Computed values

Compound & Space group & System & Method & Remark & Result & experiment \\
\hline
Zn3RuLa2 & R-3m, #166 & neutral antisite lanthanum on the ruthenium sublattice (LaRu), periodic cell with 24 atoms & r²SCAN & - & DOS near E_F (about ±0.4 eV) 0.671 states/eV per atom & - \\
WSrO4 & - & (010) film, ~12 Å thick, indexed on the ordered crystal's axes, outermost O replaced by Se & PBEsol & - & EA 4.44 eV & - \\
(100) CrInScF6 surface & C2, #5 & 11.6-Å-thick slab & PBEsol+U & - & magnetic moment per atom 0.44 μB/atom & - \\
(100) Ni4Fe surface & C2/m, #12 & 10.7-Å-thick slab & MEAM (force field) & - & E_surf 2.00 J/m2 & - \\
(101) Ra2TeH2 surface & I4/mmm, #139 & 12.7-Å-thick slab & TPSS & doubtful: it includes the strain energy of another functional's geometry & E_surf 0.43 J/m2 & - \\
(11-20) SnY2C surface & P6_3/mmc, #194 & 3.6-Å-thick slab & LDA & doubtful & work function φ 2.86 eV & - \\
Ni2CoRu3 & Cm, #8 & - & BEEF-vdW & doubtful: it includes the strain energy of another functional's geometry & ΔH_f 0.14 eV/atom & - \\
SrPd4In & F-43m & Co substituting for Pd, 1 in 16 & r²SCAN & - & lattice parameter a 7.667 Å; average of the 6 shortest interatomic distances from the doping site 2.585 Å; per-atom volume change ΔV/V_0 -0.276 % & - \\
(0001) Rh3Ru surface & P6_3/mmc, #194 & 8.6-Å-thick slab & LDA & - & DOS near E_F (about ±0.2 eV) 1.519 states/eV per atom & - \\
(100) Al4InN5 surface & I-4, #82 & 14.2-Å-thick slab & MGGAC & - & EA 4.63 eV & - \\
BaAu5 & P6/mmm & (10-10) surface, 16.0 Å film & r²SCAN & - & E_surf 0.95 J/m2 & - \\
MgAuF5 & P-1 & neutral F vacancy (site 2 of 3), 28-atom cell, from the pure elements & SevenNet-0 (machine-learned potential) & - & formation energy 2.14 eV & - \\
Hf3Te2 & I4/mmm, #139 & bismuth incorporated on the hafnium sublattice (BiHf) (13-fold site), 1 in every 15 substituted & HSE06+D3(BJ) & - & DOS near E_F (about ±0.4 eV) 0.422 states/eV per atom & - \\
InSbTe2 & - & sulfur incorporated on the tellurium sublattice (STe) (5-fold site) in a sheet, 1 in every 16 substituted & r²SCAN & - & DOS near E_F (about ±0.4 eV) 0.279 states/eV per atom & - \\
Al5Pd2Zr & I4/mmm, #139 & - & r²SCAN+D3(BJ)-ATM & - & atomic volume 15.6 Å^3/atom & - \\
Al6P2AsSb3 & P3m1, #156 & selenium incorporated on the antimony sublattice (SeSb) (site 1 of 3), 1 in every 12 substituted & SOGGA & doubtful & substitution energy E_sub -0.81 eV & - \\
In2ScN3 & Cc, #9 & magnesium incorporated on the indium sublattice (MgIn) (site 2 of 2), 1 in every 12 substituted & r²SCAN & - & lattice parameter a 10.62 Å; b-axis lattice constant 6.142 Å; lattice constant c 6.553 Å; average of the 4 shortest interatomic distances from the doping site 2.116 Å; per-atom volume change ΔV/V_0 -0.902 % & - \\
(001) alpha-cristobalite SiO2 surface & - & 12.3-Å-thick slab & N12-SX & - & calculated band gap 5.68 eV & bulk SiO2 (amorphous, fused silica): band gap = 9.0 eV (298 K) \\
Rh7Nb3 & C2/m, #12 & - & SevenNet-0 (machine-learned potential) & without LO-TO splitting & highest Γ-point phonon frequency 177 cm-1 & - \\
(11-20) RuCrMo2N4 surface & P3m1, #156 & 7.0-Å-thick slab & r²SCAN & - & work function φ 4.40 eV & - \\
(110) Al5Cu2Ni2Co surface & P4mm, #99 & 4.1-Å-thick slab & PBEsol & - & calculated band gap 0.00 eV & - \\
(11-20) SnGeSeTe surface & R3m, #160 & 6.3-Å-thick slab & HSEsol & - & EA 4.19 eV & - \\
SnCu7 & Fm-3m, #225 & antimony incorporated on the tin sublattice (SbSn), 1 in every 4 substituted & r²SCAN & - & DOS near E_F (about ±0.4 eV) 0.292 states/eV per atom & - \\
(0001) Pt3U surface & P6_3/mmc, #194 & 9.9-Å-thick slab & optB86b-vdW+SOC & - & magnetic moment per atom 0.26 μB/atom & - \\
cubic V3Si & - & chromium incorporated on the vanadium sublattice (Cr_V), 16.7% Cr doping & PBEsol & - & DOS near E_F (about ±0.4 eV) 1.115 states/eV per atom & - \\
Nb5TaAs2P4 & P1, #1 & neutral arsenic monovacancy (VAs) (site 1 of 2), 48-atom host supercell, chemical potentials taken from the elemental phases & SCAN+rVV10 & doubtful: it includes the strain energy of another functional's geometry & formation energy 4.16 eV & - \\
PdRuV6 & Pm-3, #200 & neutral antisite ruthenium on the vanadium sublattice (Ru_V), periodic cell with 32 atoms & HSE06 & - & DOS near E_F (about ±0.4 eV) 0.615 states/eV per atom & - \\
YIr2B2 & Fddd & (010) surface, 9.2 Å film & HSE06 & - & DOS near E_F (about ±0.2 eV) 0.272 states/eV per atom & - \\
(100) Ag2B2SSe3 surface & C2, #5 & 13.5-Å-thick slab & HSE06 & - & EA 3.58 eV & - \\
(001) CuPd3Fe surface & Cmcm, #63 & 3.9-Å-thick slab & PBEsol+SOC & - & work function φ 5.00 eV & - \\
Zr3Ca3Te3S2O16 & P1, #1 & two widely spaced dopants & HSE06 & - & lattice parameter a 7.669 Å; b-axis lattice constant 7.182 Å; lattice constant c 8.079 Å; closest separation of the S atom pair 3.579 Å & - \\
ReMo3S4Se4 & Imm2, #44 & - & r²SCAN+rVV10 & - & DOS near E_F (about ±0.4 eV) 0.228 states/eV per atom & - \\